Q: What does r2SCAN+rVV10 give for the reaction HfCl4 → HfCl3* + Cl* at a full inhibitor layer of ethanol (bound by EtOH → C2H5O* + ½ H2; 4.2 per nm²), less one molecule per cell, on clean Pt(111) surface (1.67 nm² supercell) (remark: not checked against measurements; a lower path may exist; from a constrained structure, not a true saddle; the inhibitors move aside, over an unknown barrier)?
A: The transition-state energy referenced to the reactants at infinite separation is -1.31 eV, the activation energy Ea referenced to the adsorbed state is 0.55 eV and the transition-state energy difference between the inhibited and uninhibited surfaces (inhibited − uninhibited, each at its best site) is 0.37 eV.

Task: estimate the a collision-limit estimate on CCSD(T)//PBE0-D3(BJ) result for the gas-phase reaction TiMe → Ti + Me (remark: not checked against measurements; a ground state's spin is unsure; a large T1 diagnostic).
Answer: log10(k∞,max/s⁻¹) at 200 °C -5.5, log10(k∞,max/s⁻¹) at 300 °C -1.8 and log10(k∞,max/s⁻¹) at 400 °C 0.8

Q: What does DFT-r2SCAN give for near-interfacial oxygen vacancy in the HfO2/Si(001) system (5.3 Å into the amorphous HfO2 film, measured from interface 1 (top (001) surface of Si in contact with HfO2), site with 3-fold coordination to Hf) (remark: one site in one model; one charge is only metastable; the defect moves or rebonds away from this site; not converged with the cell's size; a lower structure may be missing; the same calculation in HSE06 missed its lab check)?
A: The E(+2/+1) − EV, with EV of Si is 2.13 eV and the E(+2/0) − EV, with EV of Si is 1.77 eV.

Q: What does transition-state theory on rev-vdW-DF2//r2SCAN+rVV10 give for the reaction [C4H9S]* + Ru(tmm)(CO)3 → [C4H9S]Ru(tmm)(CO)2* + CO (Ru(tmm)(CO)3 = tricarbonyl(trimethylenemethane)ruthenium) at a full inhibitor layer of butanethiol (bound by BuSH + OH* → C4H9S* + H2O; 3.0 per nm²), less one molecule per cell, on hydroxylated monoclinic ZrO2(-111) with 4.5 bridging OH nm⁻² (1.33 nm² slab cell, gas phase at 10 Pa) (remark: not checked against measurements; an unconfirmed saddle; with estimated vibrations)?
A: The base-10 logarithm of the per-site net rate in s⁻¹ at 150 °C, assuming no competing reactions is -11.5, the base-10 logarithm of the per-site net rate in s⁻¹ at 250 °C, assuming no competing reactions is -9.5 and the base-10 logarithm of the per-site net rate in s⁻¹ at 350 °C, assuming no competing reactions is -8.1.

Task: estimate the LC-ωPBE-D3(BJ)/SMD//B3LYP-D4 result for the aqueous cleavage of the Ge-O bond of Ge(GeH3)3-OH (a cluster model of germanium) by H2O2 (keeping its O-O bond) (associative attack at 1 molar etchant, with 3 more water molecules included explicitly) (remark: this method missed its lab check).
Answer: Gibbs free energy of association of the separated reactants into the reactant complex at 25 °C 19.3 kJ mol⁻¹, first transition-state Gibbs energy referenced to infinitely separated reactants (germanium–oxygen bond formation and 2 hydrogen transfers, 25 °C) 105.9 kJ mol⁻¹, Gibbs energy of the addition intermediate at 25 °C measured from the isolated reactants 103.4 kJ mol⁻¹, relative Gibbs energy of TS2 at 25 °C (Ge-O cleavage and 2 H transfers, separated reactants set to zero) 104.3 kJ mol⁻¹ and ΔG of the product complex vs. separated reactants (25 °C) 18.2 kJ mol⁻¹

Task: estimate the a collision-limit estimate on ωB97M(2)//PBE0-D3(BJ) with Lindemann falloff result for the gas-phase reaction Al(CH3CH(CH3)O)(N(CH3)2)2 → Al(CH3CH(CH3)O)(N(CH3)2) + N(CH3)2 (remark: not checked against measurements).
Answer: log10 of the upper-bound rate coefficient in s⁻¹ (300 °C, 100 Pa N2 buffer gas) -14.8

Q: What does DD-PBE0 give for interstitial molecular H2 in amorphous indium gallium oxide (In:Ga = 2:1) (remark: a learned potential made the glass; not checked against measurements)?
A: The site-to-site standard deviation of the lowest barrier for splitting H2 into one metal-bonded hydrogen and a hydroxyl group in a single hop (sites beside voids, charge 0) is 0.25 eV and the standard deviation of the lowest single-hop H2 migration barrier over void-adjacent sites in charge state 0 is 0.37 eV.

Q: What does DFT-HSE06 give for Te at a substitutional site (Te_C) in cubic diamond (carbon) (off-site Te, q = -1, total spin moment 1 μB) (remark: from a small supercell, whose images affect the defect strongly)?
A: The on-site IFC of Te (softest axis) is 35.6 eV/Å², the middle eigenvalue of the on-site force-constant matrix of Te is 47.0 eV/Å² and the on-site force constant of Te along the stiffest direction is 59.8 eV/Å².

Task: estimate the r2SCAN on HSE06 geometries result for a Cu dopant on a Ga site (Cu_Ga) in monoclinic gallium oxide (charge +1, spin 3/2, on the Ga site with 6 O at a mean 2.00 Å, about Cs symmetry, nucleus: Ga with 4 O at 1.81 to 1.93 Å, 3.48 Å from the atom with the most spin, mean of 2 alike).
Answer: ⁶⁹Ga quadrupole coupling constant 32.9 MHz and net spin within the atom's Voronoi cell -0.004 electrons

Q: What does r2SCAN ΔSCF on r2SCAN+rVV10 geometries give for a surface Ru atom (bonded to 3 H and 9 Ru, and to Br of the adsorbate; 0.1 Å above the adsorbate-free surface's top heavy atom) beside reacted Br2 (split into 2 × Br (on Ru)) on Ru(0001) slab with H adatoms in threefold fcc sites at full monolayer coverage (adsorbate coverage of 0.99 per nm²) (remark: other products may be lower)?
A: The Ru 3d5/2 BE (vs. EF, one-point calibration to experiment) is 279.95 eV, the Ru 3d5/2 chemical shift referenced to the substrate's own Ru 3d5/2 line is -0.05 eV, the ΔBE_initial(Ru 3d5/2) vs. substrate peak is 0.01 eV and the ΔBE_final(Ru 3d5/2) vs. substrate peak is -0.06 eV.

Q: What does B3LYP-D4/C-PCM give for the breaking of the Si–N bond by an aqueous OH⁻ ion in a Si(OSiH3)2(NH2)-NHSiH3 cluster representing silicon oxynitride (associative attack at 1 molar etchant, with 3 more water molecules included explicitly) (remark: this method missed its lab check; probably overstates the barrier, as another protonated group would leave first; ωB97M-V's Si-N barriers are far below those from measured etch rates)?
A: The free energy rise between the two structures that determine the ωB97M-V barrier (25 °C) is 56.2 kJ mol⁻¹.

Task: estimate the ωB97M-V/C-PCM//B3LYP-D4 with no outer waters and a literature proton hydration energy result for the equilibrium [AsO2(HO2)2]⁻(aq) + H2O ⇌ [AsO2(HO2)2(OH)]²⁻(aq) + H⁺(aq) (ligand, in any protonation state: peroxide) (remark: the same calculation in ωB97M-V/SMD missed its lab check).
Answer: acidity constant pK_a at 25 °C 12.6

Q: What does harmonic transition-state theory on rev-vdW-DF2 give for the surface reaction SiO(ads) → O(ads) + Si(ads) on Al-terminated Al3Ta(110) (remark: this method missed its lab check on barriers)?
A: The log10 of the forward rate coefficient in s⁻¹ at 200 °C is 11.9, the log10 of the forward rate coefficient in s⁻¹ at 300 °C is 12.0, the log10 of the forward rate coefficient in s⁻¹ at 400 °C is 12.1, the log10 of the backward rate constant in site⁻¹ s⁻¹ at 300 °C and unit coverages is 9.3 and the log10 of the probability of reaction per surface impingement from the gas at 300 °C is 0.0.

Q: What does transition-state theory with Eckart tunneling on r2SCAN-D4//ωB97X-D3(BJ) give for the gas-phase reaction MoO2Br2 + Si(OH)(NH2)3 → MoO2(OSi(NH2)3)Br + HBr (second reactant: a molecular model of a silanol on nitride; surface modeled: silicon nitride) (remark: not checked against measurements; another of the model's groups binds in the highest saddle, which may lie too low)?
A: The log10 rate constant (cm3 molecule-1 s-1, 100 °C, high-P limit) is -15.0, the log10 rate constant (cm3 molecule-1 s-1, 200 °C, high-P limit) is -15.5, the log10 rate constant (cm3 molecule-1 s-1, 300 °C, high-P limit) is -15.7 and the log10 rate constant (cm3 molecule-1 s-1, 400 °C, high-P limit) is -15.9.

Task: estimate the r2SCAN+rVV10 result for the reaction HfCp(NMe2)3 → Hf(C5H5)(NMe2)2* + NMe2* (HfCp(NMe2)3 = (cyclopentadienyl)tris(dimethylamido)hafnium) at a full inhibitor layer of 1,3-dimethylimidazol-2-ylidene (bound by IMe → C5H7N2* + ½ H2; 3.4 per nm²), less one molecule per cell, on clean Cu(111) surface (1.48 nm² supercell) (remark: the inhibitors move aside, over an unknown barrier).
Answer: Bader charge on the reacting Cu atom in the transition state 0.19 e, Bader charge on the reacting Hf atom in the transition state 2.23 e and Bader charge on the reacting N atom in the transition state -1.10 e

Task: estimate the a collision-limit estimate on r2SCAN-D4//PBE0-D3(BJ) result for the gas-phase reaction Ir(dmae)3 → Ir(dmae)2 + dmae (dmae: 2-dimethylaminoethoxo) (remark: not checked against measurements; the functionals disagree widely).
Answer: log10(k∞,max/s⁻¹) at 200 °C 3.1, log10(k∞,max/s⁻¹) at 300 °C 6.6 and log10(k∞,max/s⁻¹) at 400 °C 8.9

Task: estimate the r2SCAN+rVV10//rev-vdW-DF2 result for the reaction SiClOC(CH3)(CHC(CH3)(O))* → SiOC(CH3)(CHC(CH3)(O))* + Cl* on Si-terminated IrSi(011) (axes b < a < c) (remark: not checked against measurements).
Answer: ΔE_rxn (species adsorbed separately) 0.43 eV

Q: What does HSE06 on r2SCAN geometries give for an In atom (bonded to 6 O; 2.90 Å from the defect) at interstitial H (charge +1; as a hydroxyl; nearest metals Zn at 2.2 Å, Ga at 2.5 Å, In at 2.6 Å, In at 2.9 Å and In at 2.9 Å) in amorphous oxide with a metal composition of In:Ga:Zn = 3:1:2 (remark: such values missed their lab check, which had only other elements; a learned potential made the glass)?
A: The ¹¹⁵In nuclear quadrupole coupling constant (C_Q) is -293 MHz.

Task: estimate the rev-vdW-DF2 result for Ir(211) with adsorbed CF2 (remark: this method missed its lab check).
Answer: E_form (ref. HF(g), CH4(g), H2(g)) 1.32 eV

Q: What does ωB97M-V/C-PCM//B3LYP-D4 give for the aqueous cleavage of the Si-O bond of SiF3-OSiH3 (a cluster model of SiO2) by acid hydrolysis with H3O⁺ (3 further explicit waters, etchant at 1 mol/L, associative path) (remark: this method missed its lab check; probably too high, as the hydronium must stay beside the bond)?
A: The Gibbs free energy of the third intermediate (adduct) relative to the separated reactants at 25 °C is 70.3 kJ mol⁻¹, the Gibbs free energy change at 25 °C on going from the separated reactants to transition state 4 (breaking of the Si-O bond) is 75.4 kJ mol⁻¹ and the ΔG of the product complex vs. separated reactants (25 °C) is 65.6 kJ mol⁻¹.

Q: What does DFT-r2SCAN give for chlorine substituting for oxygen in amorphous indium gallium zinc oxide (In:Ga:Zn = 5:1:6) (O site with d(O–Ga) = 1.82 Å and d(O–In) = 2.13, 2.19 Å in the defect-free cell) (remark: a learned potential made the glass; not checked against measurements; one site in one model)?
A: The energy change on filling the oxygen vacancy from ½Cl2 (charge 0 before and +1 after, Fermi level at the conduction band edge, negative if favourable) is -2.44 eV and the energy change on filling the oxygen vacancy from ½Cl2 (charge +2 before and +1 after, Fermi level at the conduction band edge, negative if favourable) is -1.17 eV.

Task: estimate the PBEsol on rescaled r2SCAN geometries result for a free-standing 0.74 nm thick (111) film of NiAl (Pm-3m) (9 atomic layers, both faces Al-terminated) (remark: this method missed its lab check on elements' work functions).
Answer: workfunction ϕ 4.38 eV

Task: estimate the HSE06 on r2SCAN geometries result for an O atom (bonded to 1 Ga and 2 Zn; 3.10 Å from the defect) at interstitial H (charge -1; as H on metal; nearest metals Ga at 1.6 Å, Zn at 1.9 Å, Zn at 2.6 Å, Ga at 2.7 Å and Ga at 3.1 Å) in amorphous oxide with a metal composition of In:Ga:Zn = 1:3:6 (remark: such values missed their lab check; a learned potential made the glass; usually not the lowest form at this charge).
Answer: C_Q (e²qQ/h) of ¹⁷O 4.44 MHz

Task: estimate the DFT-r2SCAN result for a pair made of an O vacancy and a F dopant on an O site (V_O–F_O) in monoclinic hafnium oxide (P21/c) (at the energy minimum of the migration path) (remark: a rival form or path lies close; not checked against measurements).
Answer: lowest of the three principal elastic dipole components, charge +1, Fermi level pinned to the VBM (positive = lattice dilation) -4.5 eV, median eigenvalue of Pij for q = +1 and EF = Ev (positive = lattice expansion) -1.5 eV and most positive principal value of the elastic dipole tensor for charge state +1, Fermi level pinned at the VBM (positive for an expansive defect) 1.0 eV

Q: What does DFT-r2SCAN give for an O atom (bonded to 1 In, 1 Ga and 1 Zn; 3.70 Å from the defect) at an O vacancy holding two H (charge +2; as one H on metal and a hydroxyl; the missing O was bonded to 3 Zn; nearest metals Zn at 1.8 Å, Zn at 2.2 Å, Zn at 2.5 Å, Zn at 3.2 Å and In at 3.7 Å) in amorphous InGaZnO4 (cooled at 270 K/ps) (remark: such values missed their lab check; a learned potential made the glass)?
A: The C_Q (e²qQ/h) of ¹⁷O is 4.95 MHz and the asymmetry parameter η of the electric field gradient tensor is 0.73.

Q: What does DFT-r2SCAN give for a Si dangling-bond center (•Si≡N3) with its Si replaced by Al near the interface between SiO2 and the underlying Si3N4 (z = 2.0 Å into amorphous Si3N4, with z = 0 at interface 1) (remark: one site in one model; the glass itself may hold the carrier; the same calculation in HSE06 missed its lab check)?
A: The defect level (-1/-3) above EV of a-Si3N4 is 3.53 eV.

Task: estimate the RPBE//rev-vdW-DF2 result for Al(CH2CHCH2)Cl2* → AlCl2* + CH2CHCH2* on Al/Rh-terminated RhAl(110) (remark: this method puts whole depositions too far uphill).
Answer: ΔE_rxn (species adsorbed separately) -0.45 eV

Q: What does HSE06 on r2SCAN geometries give for Te on N's site at the intrinsic stacking fault on (111) in cubic gallium nitride (F-43m) (defect charge of +1) (remark: not checked against measurements)?
A: The dopant segregation energy at the site closest to the fault plane, taken from the side of the polar fault with the lower dopant energy, negative values meaning segregation is favored is 0.233 eV and the dopant segregation energy at the most favorable site near the fault, taken from the side of the polar fault with the lower dopant energy, negative values meaning segregation is favored is -0.079 eV.

Task: estimate the B2GP-PLYP-D3(BJ)//ωB97X-D3(BJ) result for gaseous RuO2(OH) (name: hydroxodioxoruthenium).
Answer: ΔEel(doublet → quartet) 0.94 eV

Task: estimate the B3LYP-D4/C-PCM result for boron–fluorine bond rupture by water in [B(OH)F2–F]⁻(aq) (3 further explicit waters, in pure water, dissociative path) (remark: this method missed its lab check; rough, as its top isn't a saddle).
Answer: free energy rise between the two structures that determine the ωB97M-V barrier (25 °C) 80.8 kJ mol⁻¹

Task: estimate the DD-RSH-CAM result for a K dopant on an Y site (K_Y) in C-type yttrium oxide (Wyckoff 8a site, 6-fold coordinated by O, mean neighbour distance 2.28 Å).
Answer: shortest K–O separation, defect charge -2 2.59 Å and displacement of K from the lattice site in charge state -2 0.00 Å

Task: estimate the ωB97X-D3(BJ) result for gaseous SiH2(tBu)⁻ (singlet, anion of: (tert-butyl)dihydridosilicon).
Answer: zero-point energy 3.683 eV